KLaMg7As6 in P312
functional: DFT (r2SCAN)
D_calc: 3.70 g/cm³
cohesive energy Ec: 3.18 eV per atom

trigonal CrLaO6Te in P-31c, trigonal
functional: DFT (r2SCAN)
D_calc: 5.71 g/cm³
formation energy with respect to competing phases: -32 meV atom⁻¹
cohesive energy Ec: 5.32 eV per atom